DFT results

With LDA, we obtain for BaPdZn3 in Pm-3m, #221 (at 4 GPa) an electronic DOS in a window of about ±0.2 eV centered on the Fermi energy of 0.538 states/eV per atom. With vdW-DF, we obtain for PbHg4S5 in I4/mmm, #139 an electronic DOS in a window of about ±0.2 eV centered on the Fermi energy of 0.314 states/eV per atom. Calculations on Ag2Tl in Cmcm, #63 with PBEsol yield an electronic DOS in a window of about ±0.2 eV centered on the Fermi energy of 0.271 states/eV per atom, a Voigt–Reuss–Hill shear modulus of 19.59 GPa, a Hill-averaged Young's modulus of 53.67 GPa, a ν (Hill average) of 0.370, a longitudinal sound speed in the polycrystalline material of 2.825 km/s and an aggregate shear-wave velocity VS of 1.283 km/s. Calculations on Zr4AgIn3 in P4/mmm, #123 with optPBE-vdW yield an electronic DOS in a window of about ±0.2 eV centered on the Fermi energy of 0.709 states/eV per atom. Calculations on TaMoRuIr5 in Pmm2 with r2SCAN-L yield an electronic DOS in a window of about ±0.2 eV centered on the Fermi energy of 0.486 states/eV per atom. Calculations on SrPdZnAsSb in P4/nmm, #129 with MS-B86bl yield an electronic DOS in a window of about ±0.2 eV centered on the Fermi energy of 0.486 states/eV per atom. With r2SCAN, we obtain for Zr3AlN in Cmcm, #63 (+1% uniaxial strain along [010]) an electronic DOS in a window of about ±0.2 eV centered on the Fermi energy of 0.530 states/eV per atom, an elastic strain energy of 0.968 meV/atom and a uniaxial normal stress (compression negative) of 1.720 GPa. With HSEsol, we obtain for B2 CoFe in Pm-3m, #221 an electronic DOS in a window of about ±0.2 eV centered on the Fermi energy of 0.158 states/eV per atom, a spin polarization near the Fermi level of 47.54 % and a maximum local spin moment of 3.273 μB. When it is measured, the ordered moment is 2.8 μB (for Fe, ordered alloy, approximate, neutron diffraction and magnetization). With r2SCAN, we obtain for Fe2PdAl2B2 in Cmmm (-1.6% biaxial strain in the (001) plane) an electronic DOS in a window of about ±0.2 eV centered on the Fermi energy of 0.287 states/eV per atom, a spin polarization near the Fermi level of 11.44 % and a maximum local spin moment of 1.526 μB. Calculations on Cd3SnS3Se in P4/mmm, #123 (on the lattice of Cd3ZnS3Se) with MS2 yield an electronic DOS in a window of about ±0.2 eV centered on the Fermi energy of 0.148 states/eV per atom. With PBEsol+SOC, we obtain for YRu2Hg3 in P6/mmm, #191 an electronic DOS in a window of about ±0.2 eV centered on the Fermi energy of 0.938 states/eV per atom, a maximum local spin moment of 0.787 μB and a maximum absolute local orbital moment of 0.111 μB. Calculations on TlPtBiO6 in P312, #149 (+1.6% biaxial strain in the (10-10) plane, other dimensions held) with PBEsol yield an electronic DOS in a window of about ±0.2 eV centered on the Fermi energy of 0.219 states/eV per atom, an elastic strain energy of 4.684 meV/atom and an average in-plane normal stress (+ tensile, − compressive) of 3.816 GPa. Calculations on La2Ir4GaSn3 in P-4m2, #115 with r2SCAN+SOC yield an electronic DOS in a window of about ±0.2 eV centered on the Fermi energy of 0.586 states/eV per atom. Calculations on PdZn4 in Immm with AM05 yield an electronic DOS in a window of about ±0.2 eV centered on the Fermi energy of 0.284 states/eV per atom. Calculations on cobalt(III) selenide in P21/m, #11 with LDA yield an electronic DOS in a window of about ±0.2 eV centered on the Fermi energy of 0.757 states/eV per atom. With v2-sregTM, we obtain for Y4SeO2 in R-3m, #166 (+1% biaxial strain in the (11-20) plane, other dimensions held) an electronic DOS in a window of about ±0.2 eV centered on the Fermi energy of 0.478 states/eV per atom.